Simulation summary

According to r2SCAN, Zn2RhY3 (P4/mmm, tetragonal) (remark: doubtful) has a density of states within about 0.2 eV of the Fermi level of 0.676 states/eV per atom.
According to rVV10, Hf3AuN (Pm-3m) (+2% biaxial strain in the (110) plane, other dimensions held) has a density of states within about 0.2 eV of the Fermi level of 0.583 states/eV per atom, an energy relative to the unstrained cell of 15.99 meV/atom and a mean in-plane stress, positive in tension of 6.989 GPa.
According to r2SCAN+rVV10, ordered Zr0.5Ti0.5SeTe (P3m1, trigonal) (at p = 3 GPa) has a density of states within about 0.2 eV of the Fermi level of 0.297 states/eV per atom.
At the PBEsol level, Al3AgAu2Ca3 (P-62m, hexagonal) (lattice parameters set to Ca3Au2AgIn3 values) (remark: doubtful) shows a density of states within about 0.2 eV of the Fermi level of 0.550 states/eV per atom.
At the AM05 level, Co2PtPd (P4/mmm) shows a density of states within about 0.2 eV of the Fermi level of 1.209 states/eV per atom, a spin polarisation near the Fermi level of -71.94 % and a largest spin moment on one atom of 1.887 μB.
At the MS-PBEl level, GaAl2P2As (I4mm, tetragonal) shows a density of states within about 0.2 eV of the Fermi level of 0.389 states/eV per atom.
According to HSE06, Al5CoPt4 (P4/mmm, tetragonal) (sheared by +3% between the [001] and [100] axes) has a density of states within about 0.2 eV of the Fermi level of 0.257 states/eV per atom, a spin polarisation near the Fermi level of 2.07 % and a largest spin moment on one atom of 1.449 μB.
According to optPBE-vdW, D022 VPt3 (I4/mmm) has a density of states within about 0.2 eV of the Fermi level of 0.949 states/eV per atom, a mean Fermi velocity of 3.050 10⁵ m/s, a spin polarisation near the Fermi level of 33.52 % and a largest spin moment on one atom of 0.738 μB. When VPt3 (phase not stated) is measured, the ordered moment is 1 μB (for V, 1.7 K, atomically ordered).
At the PBEsol level, In2GaPBi2 (I-4m2) (+3.6% shear strain between [001] and [110]) shows a density of states within about 0.2 eV of the Fermi level of 0.093 states/eV per atom, an energy relative to the unstrained cell of 3.032 meV/atom and a shear stress of 0.862 GPa.
At the r2SCAN level, Ti2Ca2O5 (Pmmm, orthorhombic) shows a density of states within about 0.2 eV of the Fermi level of 0.329 states/eV per atom.
According to HISS, LiAg9 (Pmmm, orthorhombic) has a density of states within about 0.2 eV of the Fermi level of 0.231 states/eV per atom.
At the PBEsol level, GaMn4Ge3 (R3, rhombohedral) ((10-10) in-plane biaxial strain of +3.6%, no out-of-plane cell relaxation) shows a density of states within about 0.2 eV of the Fermi level of 0.758 states/eV per atom, a largest spin moment on one atom of 2.153 μB, an energy relative to the unstrained cell of 28.26 meV/atom and a mean in-plane stress, positive in tension of 9.320 GPa.
At the LDA level, Ru2B3 (P63/mmc) (at 5 GPa) shows a density of states within about 0.2 eV of the Fermi level of 0.201 states/eV per atom.
At the LDA level, Ir4CoLu (Cmmm, orthorhombic) (at p = 10 GPa) shows a density of states within about 0.2 eV of the Fermi level of 1.276 states/eV per atom.
According to PBEsol, SnInAu2 (Pmmn, orthorhombic) (input structure in space group P21/m) has a density of states within about 0.2 eV of the Fermi level of 0.324 states/eV per atom and an energy relative to the Pmmn structure of 0.00 meV/atom.
According to r2SCAN, Al2Cu3Co3 (Amm2, orthorhombic) has a density of states within about 0.2 eV of the Fermi level of 0.645 states/eV per atom, a spin polarisation near the Fermi level of -53.95 % and a largest spin moment on one atom of 1.549 μB.